Q: What does DFT-r2SCAN give for Li_Ti in tetragonal TiBaO₃ in No. 99 (remark: the perfect host is probably unstable at 0 K; this charge state isn't settled)?
A: The Bader charge on Li for defect charge state q = 0 is 0.89 e and the Bader charge on Li for defect charge state q = -3 is 0.91 e.

Q: What does r2SCAN+rVV10 give for a top Li atom (originally bonded to 5 F) carrying 1 CF3COO (the surface has 1 F fewer) on LiF(100) (1.18 nm² cell)?
A: The atoms-in-molecules (AIM) Bader charge of Li is 0.91 e, the net Bader charge of all ligands is -0.94 e, the outward shift of the Li atom is 0.09 angstrom, the shortest bond length between the Li atom and the surface is 1.90 angstrom and the number of bonds anchoring the lithium atom to the surface that remain is 4.

Q: What does r2SCAN+rVV10 give for Li_Al in zincblende AlSb?
A: The Bader charge on Li for defect charge state q = -2 is 0.84 e.